- orthorhombic Nb6HI11 (Pccn): r²SCAN+rVV10 formation energy -0.6 eV per atom